Computed values

CoRu [Pmma, orthorhombic] / r²SCAN / calculated density 10.95 g/cm3 / signed distance to the hull of all other phases (positive above) 183 meV per atom / cohesive energy of the solid 5.33 eV atom⁻¹ / total DOS at the Fermi energy 0.98 per eV per atom
BiIn2Te3 [Immm, orthorhombic] / r²SCAN / calculated density 7.08 g/cm3 / signed distance to the hull of all other phases (positive above) 88 meV per atom / cohesive energy of the solid 2.62 eV atom⁻¹ / total DOS at the Fermi energy 0.45 per eV per atom
Y2Ni5Cu5 [Pmmm] / r²SCAN / calculated density 7.93 g/cm3 / signed distance to the hull of all other phases (positive above) 1 meV per atom / cohesive energy of the solid 4.50 eV atom⁻¹ / total DOS at the Fermi energy 0.56 per eV per atom
ZrTi2Co3 [P-3m1, trigonal] / r²SCAN / calculated density 6.97 g/cm3 / signed distance to the hull of all other phases (positive above) 35 meV per atom / cohesive energy of the solid 5.22 eV atom⁻¹ / total DOS at the Fermi energy 0.56 per eV per atom
CaMg6O(AsO4)4 [R-3m, rhombohedral] / r²SCAN / calculated density 3.95 g/cm3 / cohesive energy of the solid 4.75 eV atom⁻¹
Y7Mg3Ge8 [P2_1, monoclinic] / r²SCAN / calculated density 5.29 g/cm3 / signed distance to the hull of all other phases (positive above) 13 meV per atom / cohesive energy of the solid 4.45 eV atom⁻¹ / total DOS at the Fermi energy 0.46 per eV per atom
NaAuGa3 [I4mm, tetragonal] / r2SCAN+rVV10 / calculated density 7.35 g/cm3 / cohesive energy of the solid 3.04 eV atom⁻¹ / total DOS at the Fermi energy 0.36 per eV per atom
spinel ZnGa2O4 / r²SCAN / calculated density 6.18 g/cm3 / signed distance to the hull of all other phases (positive above) -54 meV per atom / cohesive energy of the solid 4.66 eV atom⁻¹ [expt.: density = 6.17 g/cm³ (spinel, single crystal)]
La2SnSb [R-3m] / r2SCAN+rVV10 / calculated density 6.16 g/cm3 / signed distance to the hull of all other phases (positive above) 137 meV per atom / cohesive energy of the solid 4.77 eV atom⁻¹ / total DOS at the Fermi energy 0.70 per eV per atom
Er4CuS3 [Cmmm] / r²SCAN / calculated density 8.30 g/cm3 / signed distance to the hull of all other phases (positive above) 37 meV per atom / total DOS at the Fermi energy 0.57 per eV per atom
ZrCr2Al20 [Fd-3m] / r²SCAN / calculated density 3.38 g/cm3 / signed distance to the hull of all other phases (positive above) 54 meV per atom / cohesive energy of the solid 3.78 eV atom⁻¹ / total DOS at the Fermi energy 0.36 per eV per atom
scheelite-type YVO4 [I4_1/a, tetragonal] / r2SCAN+rVV10 / calculated density 4.83 g/cm3 / cohesive energy of the solid 6.77 eV atom⁻¹ [expt.: YVO4 (I41/amd): density = 4.22 g/cm³ (298 K)]
Mn3Co4Si [I4/mmm, tetragonal] / r²SCAN / calculated density 7.97 g/cm3 / signed distance to the hull of all other phases (positive above) 39 meV per atom / cohesive energy of the solid 4.44 eV atom⁻¹ / total DOS at the Fermi energy 0.54 per eV per atom
BaPd2Bi2 [P21/m] / r2SCAN+rVV10 / calculated density 9.78 g/cm3 / signed distance to the hull of all other phases (positive above) -54 meV per atom / cohesive energy of the solid 3.93 eV atom⁻¹ / total DOS at the Fermi energy 0.48 per eV per atom
MgPtBi [F-43m, cubic] / r2SCANh / calculated density 10.62 g/cm3 / signed distance to the hull of all other phases (positive above) -1 meV per atom
CuHg2GaSe4 [I-4] / r2SCAN+rVV10 / calculated density 7.06 g/cm3 / signed distance to the hull of all other phases (positive above) 10 meV per atom / cohesive energy of the solid 2.81 eV atom⁻¹
ordered Hf0.5Zr0.5AgGa [P-6m2, hexagonal] / r²SCAN / calculated density 9.59 g/cm3 / signed distance to the hull of all other phases (positive above) 127 meV per atom / cohesive energy of the solid 4.24 eV atom⁻¹ / total DOS at the Fermi energy 0.52 per eV per atom
Bi4As2Se3 [P-3m1, trigonal] / vdW-DF3-opt2 / calculated density 8.06 g/cm3 / signed distance to the hull of all other phases (positive above) 25 meV per atom
Hf3N4 [Cmcm, orthorhombic] / r²SCAN / calculated density 11.82 g/cm3 / cohesive energy of the solid 7.32 eV atom⁻¹ [expt.: Hf3N4 (cubic (c-Hf3N4), I-43d): density = 13.06 g/cm³]
HgSnS3 [C222_1, orthorhombic] / r²SCAN / calculated density 5.06 g/cm3 / signed distance to the hull of all other phases (positive above) 60 meV per atom / cohesive energy of the solid 2.82 eV atom⁻¹
Sr5Pt2Zn5 [Cmcm, orthorhombic] / r²SCAN / calculated density 6.02 g/cm3 / signed distance to the hull of all other phases (positive above) 11 meV per atom / cohesive energy of the solid 2.81 eV atom⁻¹ / total DOS at the Fermi energy 0.52 per eV per atom
Ag3PTe4 [I-42m, tetragonal], spin-paired calculation / r2SCAN+rVV10 / calculated density 5.97 g/cm3 / cohesive energy of the solid 2.82 eV atom⁻¹
PbZrO4 [Pnc2, orthorhombic] / r²SCAN / calculated density 7.70 g/cm3 / signed distance to the hull of all other phases (positive above) 41 meV per atom / cohesive energy of the solid 5.62 eV atom⁻¹
Li3Sb17S27 [P1] / r2SCAN+rVV10 / calculated density 4.29 g/cm3 / signed distance to the hull of all other phases (positive above) 19 meV per atom / cohesive energy of the solid 3.30 eV atom⁻¹
LiGdCu2Sb2 [P-3m1, trigonal] / r²SCAN / calculated density 7.49 g/cm3 / signed distance to the hull of all other phases (positive above) 12 meV per atom / cohesive energy of the solid 3.70 eV atom⁻¹ / total DOS at the Fermi energy 0.07 per eV per atom
NaCrSi2O6 [C2/c] / r2SCAN+U / calculated density 3.59 g/cm3 / signed distance to the hull of all other phases (positive above) -37 meV per atom [expt.: density = 3.6 g/cm³ (ureyite)]
AuAsSe [Pnma, orthorhombic] / r2SCAN+rVV10 / calculated density 7.92 g/cm3 / signed distance to the hull of all other phases (positive above) 160 meV per atom / cohesive energy of the solid 3.14 eV atom⁻¹ / total DOS at the Fermi energy 0.16 per eV per atom
Co16Ru47Ga [Cm, monoclinic] / r²SCAN / calculated density 11.70 g/cm3 / signed distance to the hull of all other phases (positive above) 131 meV per atom / cohesive energy of the solid 5.73 eV atom⁻¹ / total DOS at the Fermi energy 0.93 per eV per atom
Ba2SiTe2S2 [P21/m] / r2SCAN+rVV10 / calculated density 4.71 g/cm3 / signed distance to the hull of all other phases (positive above) 100 meV per atom / cohesive energy of the solid 4.45 eV atom⁻¹
ScBC [P63/mmc] / r2SCAN+rVV10 / calculated density 4.22 g/cm3 / signed distance to the hull of all other phases (positive above) 31 meV per atom / cohesive energy of the solid 6.77 eV atom⁻¹ / total DOS at the Fermi energy 0.11 per eV per atom
Cu2ZnSiTeS3 [P1, triclinic] / r2SCAN+rVV10 / calculated density 4.70 g/cm3 / signed distance to the hull of all other phases (positive above) 46 meV per atom / cohesive energy of the solid 3.83 eV atom⁻¹
ErCuW2O8 [P-1, triclinic] / r²SCAN / calculated density 7.94 g/cm3 / signed distance to the hull of all other phases (positive above) 23 meV per atom